Computed values

SrIr$_{2}$SiGe (space group I4mm); DFT-LDA; D(E) averaged from about 0.2 eV below to about 0.2 eV above E$_{F}$ 0.274 states/eV per atom
C8H6N2O2S4 (space group P-1); rVV10; m$_{e}$* 0.92 m0
V$_{2}$Mo$_{3}$ (space group R$\bar{3}$m); MACE-MPA-0 (machine-learned potential); heat of formation -0.13 eV per atom
AuAlSe2 (space group R-3m); hybrid DFT (HSE06); calculated minimum direct band gap 2.620 eV
NiAg$_{2}$Cu$_{2}$Ir$_{2}$ (space group P1), ordered, space group P1, 68% unlike pairs; r²SCAN+rVV10 (remark: doubtful: it includes the strain energy of another functional's geometry); energy per atom referenced to the Cm-ordered phase with 82% unlike pairs -25.59 meV atom⁻¹
TiRhCoCu (space group F$\bar{4}$3m); r²SCAN-L; heat of formation -0.31 eV per atom
Be3HgS4 (space group P-43m); LC-ωPBE; calculated band-gap energy 8.50 eV
CuInSb (space group I4mm), constrained to the AgInSb lattice; MS-B86bl; calculated band-gap energy 0.00 eV